Computed values

* Sn8As6SeS (space group Immm): DFT-LDA electronic density of states near the Fermi level (within about 0.4 eV) 0.441 states/eV per atom
* Ir2PtNiAl4 (space group P4mm): DFT-LDA electronic density of states near the Fermi level (within about 0.4 eV) 0.293 states/eV per atom
* RhLaMgSi2 (space group F222, No. 22): r2SCAN+SOC electronic density of states near the Fermi level (within about 0.4 eV) 0.463 states/eV per atom
* TiPt2Cu (space group I4/mmm), Ta substituting for Ti, 20% Ta: TM electronic density of states near the Fermi level (within about 0.4 eV) 0.394 states/eV per atom
* Al3AgLa3Ge2 (space group P31m, No. 157), neutral Ag-on-Al antisite defect (Ag_{Al}), cell size N_atoms = 27: DFT-LDA electronic density of states near the Fermi level (within about 0.4 eV) 0.454 states/eV per atom
* GaTa2C MAX phase (space group P63/mmc, No. 194), Ga-site Sn (Sn_{Ga}), site fraction 1/8: optB88-vdW electronic density of states near the Fermi level (within about 0.4 eV) 0.381 states/eV per atom
* LaPd2Al4Si (space group P4/nmm), Li substituting for Pd (5-fold site), 1 in 8: r2SCAN meta-GGA electronic density of states near the Fermi level (within about 0.4 eV) 0.331 states/eV per atom
* Mn23C6 (space group Fm-3m, No. 225), C-site O (O_{C}), site fraction 1/6: GAM (remark: doubtful) electronic density of states near the Fermi level (within about 0.4 eV) 0.894 states/eV per atom, near-E_F spin polarization 10.21 %, M_tot per cell 18.78 μB, largest on-site spin moment 3.082 μB